Q: What does r2SCAN+rVV10 give for Ca-Zr co-doped wurtzite AlN with 16.7% Ca and 16.7% Zr on the cation sites (film orientation (0001), biaxial strain 0%, one Al₃₂Ca₈Zr₈N₄₈ SQS, switching path: uniform, via layered hexagonal)?
A: The volume per cation site (at the transition state) is 22.18 Å³, the c/a ratio (at the transition state) is 1.418 and the calculated band gap (at the transition state) is 1.04 eV.